Computed values

Formula  Space group  System  Functional  Result
Sc2NbB6  P6/mmm, hexagonal  +5.4% shear strain between [11-20] and [1-100]  PBEsol  N(E) within ~0.2 eV of EF 0.183 states/eV per atom; E_strained − E_unstrained 23.00 meV per atom; shearing stress 14.58 GPa
Y4BiSb3  Cmmm, orthorhombic  at 4 GPa  r²SCAN  N(E) within ~0.2 eV of EF 0.115 states/eV per atom
MoTiGaC  P-3m1, trigonal  on the lattice of MoCrGaC  PBEsol  N(E) within ~0.2 eV of EF 0.296 states/eV per atom
Sc2TaCo  Imm2, orthorhombic  +2% biaxial strain in the (010) plane  r2SCAN-L  N(E) within ~0.2 eV of EF 0.836 states/eV per atom; average Fermi velocity 2.718 10⁵ m/s